Calculated properties

| compound | space group | case | functional | result |
|---|---|---|---|---|
| FeSrBa₂O₆ | #225 | - | PBEsol+DMFT | largest screened d-shell local moment in the paramagnetic phase 2.694 μB; largest instantaneous d-shell magnetic moment 2.985 μB |
| Cu₃AgCo | #160 | (0001) biaxial strain, ε∥ = -3%, ε⊥ = 0 | PBEsol+DMFT | largest screened d-shell local moment in the paramagnetic phase 1.030 μB; largest instantaneous d-shell magnetic moment 1.678 μB; mass enhancement m*/m 2.659 |
| VMnIrRh | Pmmm | - | PBEsol+DMFT | largest screened d-shell local moment in the paramagnetic phase 1.926 μB; largest instantaneous d-shell magnetic moment 2.691 μB; mass enhancement m*/m 3.241 |
| Ag3CrF7 | Cm | - | PBEsol+DMFT | largest screened d-shell local moment in the paramagnetic phase 2.892 μB; largest instantaneous d-shell magnetic moment 3.007 μB |